Calculated properties

Q: What does rev-vdW-DF2 give for the band of the O-H stretch of hydrogen-bonded OH bonded to Hf and Si (one mode per cell) at the reacting site before the step O-HfBr3* + H2S → O-HfBr2(SH)* + HBr (earlier: HfBr4 binds at O-H and loses Br as HBr) on α-cristobalite SiO2(101) with 4.9 single silanols per nm² (1.6 nm² cell) (remark: such values missed their lab check in r2SCAN+rVV10)?
A: The wave number (harmonic) is 3368 1/cm.

Task: estimate the DD-PBE0 on HSE06 geometries result for a vacant O site complexed with Ta replacing Zr in monoclinic ZrO2 (charge 0, spin 1/2, on the O site with 4 Zr at a mean 2.21 Å, about C1 symmetry, nucleus: O with 3 Zr at 2.16 to 2.27 Å and 1 Ta at 2.22 Å, 2.22 Å from the atom with the most spin).
Answer: a_iso(¹⁷O) 0.60 MHz, anisotropic part b of the ¹⁷O hyperfine interaction (A∥ = a_iso + 2b) -2.79 MHz, ¹⁷O nuclear quadrupole coupling e²Qq/h -1.47 MHz and site spin magnetisation (Voronoi-cell integration) 0.038 electrons

Task: estimate the LDA result for wurtzite-structure AlN containing 8.33 at.% zinc and 8.33 at.% zirconium relative to total cations ((0001) film at -1% biaxial strain, one quasi-random Al40Zn4Zr4N48 cell, lowest unconstrained path found for polarization reversal in 48 formula units) (remark: not checked against measurements).
Answer: activation barrier for ferroelectric switching 88.8 meV per formula unit

Q: What does ωB97M-V/SMD//B3LYP-D4 give for the aqueous cleavage of the W-O bond of WO2(OH)-OWO2OH (a cluster model of WO3) by F⁻ (no further explicit waters, etchant at 1 mol/L, a path on which the metal first binds the new group) (remark: this method missed its lab check; the metal has fewer neighbors than in many solids, so may react far more easily than its film; the metal may hold too few waters; with so few waters the barrier may be far off; ωB97M-V's barriers on metals are below measured ones; forms with a further bridge, which can be much lower, were left out)?
A: The Gibbs free energy of activation ΔG‡ at 25 °C for the greatest climb from the reactants or any previously reached minimum is 30.9 kJ/mol and the log10 of the pseudo-first-order Eyring rate constant per bond in s⁻¹ at 25 °C and 1 mol/L etchant is 7.4.

Q: What does LAK ΔSCF on r2SCAN geometries give for an O atom (bonded to 1 H at 0.98 Å, 1 Ti at 2.18 Å and 2 Zr at 2.32 to 2.50 Å; bonded to the added H; 2.0 Å into the amorphous ZrO2 from the electrode's outer plane) at interstitial H (2.0 Å into the amorphous ZrO2 from the electrode's outer plane) in a stack of amorphous ZrO2 sandwiched between TiN(001) electrodes with 5.2 additional O atoms/nm² (remark: atoms' shifts narrowly missed their lab check; one small model of the interface)?
A: The O 1s CLS vs. the same atom with the defect absent is 2.02 eV.

Q: What does optB88-vdW//rev-vdW-DF2 give for the elementary step Cu(CH3CH(CH3)NC(CH3)NC(CH3)CH3)* → Cu* + CH3CH(CH3)NC(CH3)NC(CH3)CH3* on θ-CuAl2(101) with Al/Cu termination (remark: the same calculation in rev-vdW-DF2 missed its lab check)?
A: The activation energy (E_a) relative to the adsorbed reactant state is 0.25 eV.

Task: estimate the transition-state theory on r2SCAN-D4//PBE0-D3(BJ) result for the gas-phase reaction AlMe2(StBu) → AlMe2(SH) + Me2C=CH2 (remark: not checked against measurements).
Answer: log10 k∞ (s⁻¹) at 400 °C -0.8

Task: estimate the ωB97M-V/SMD//B3LYP-D4 result for the Si–Si bond-breaking reaction of NH4⁺/F⁻ with SiH2(OH)-SiH3, a cluster model for silicon, in water (3 further explicit waters, etchant at 1 mol/L, its parts already together, associative path) (remark: this method missed its lab check).
Answer: relative Gibbs energy of the pre-reactive complex (25 °C, separated reactants as zero) 19.5 kJ/mol, G_rel of the 1st TS (forming Si–F bond, 25 °C, zero at separated reactants) 41.4 kJ/mol, relative Gibbs energy of intermediate 1 (adduct, 25 °C, separated reactants = 0) 29.5 kJ/mol, Gibbs free energy of TS2 (Si–Si bond cleavage) relative to the separated reactants at 25 °C 55.8 kJ/mol, G_rel of intermediate 2 after bond scission and attachment of a new group to the center (25 °C, reference: separated reactants) 41.5 kJ/mol and G(product complex) − G(separated reactants) at 25 °C -83.9 kJ/mol

Task: estimate the r2SCAN result for a Ga atom (with a share of the trapped electrons; neighbours O at 1.92, 1.95 and 1.96 Å; H at 2.03 Å; nearest metal Ga at 2.38 Å; 1.36 Å from the defect) at an O vacancy holding one H (charge -1; as H on metal; the missing O was bonded to 3 Ga; nearest metals Ga at 1.4 Å, Ga at 1.9 Å, Ga at 2.0 Å, Ga at 3.2 Å and Ga at 3.5 Å) in amorphous InGaO_x (In/Ga = 1/5) (remark: such values missed their lab check; a learned potential made the glass; metals trap two of the electrons, and in HSE06 such forms are almost never as stable as charge +1).
Answer: ⁷¹Ga quadrupolar coupling constant C_Q -25.1 MHz and EFG asymmetry parameter η 0.22

Task: estimate the r2SCAN+rVV10//rev-vdW-DF2 result for CoCp2 adsorbed on Co/Si-terminated CoSi(100) precovered with 3.8 I per nm² (1.56 nm² cell) (remark: the same calculation in rev-vdW-DF2 missed its lab check on clean surfaces; the search may have missed a lower arrangement of the layer; the slab's lower magnetic state isn't used).
Answer: adsorption energy, with more negative values meaning stronger binding -2.27 eV

Task: estimate the r2SCAN result for an additional H atom in a-Ru72B28 (in one cell, at the highest saddle of the easiest endless path, with nearby atoms Ru 1.71, Ru 1.74, Ru 1.76, B 1.93 Å away) (remark: a learned potential made the glass).
Answer: AIM charge of H -0.20 e, est. partial vol. of H 3.6 Å^3 and greatest distance moved by a host atom (one of the ruthenium atoms) 0.28 Å

Q: What does r2SCAN+rVV10 give for ZrO2 (polar orthorhombic Pca2₁) doped with Sc on 12.5% of the cation sublattice and charge-balanced by vacancies on 3.12% of O sites ((001) film at +2% biaxial strain, one quasi-random Zr28Sc4O62 cell, uniform polarization reversal with the polar and spacer layers swapping roles) (remark: the polar phase is strongly distorted)?
A: The mean anion–cation relative displacement is 0.404 Å and the effective charge of an anion over its travel is -1.88 e.